Computed values

## monoclinic ZrO2 (space group P21/c), Nb on Zr's site next to interstitial O, charge -2, spin 1/2, about C1 symmetry, nucleus: Zr with 7 O at 2.05 to 2.38 Å, 3.42 Å from the atom with the most spin
HSE results
remark: hardly checked against measurements for such a metal; the isotropic part lacks core polarization
axial ⁹¹Zr hyperfine coupling b (A∥ = a + 2b): 0.45 MHz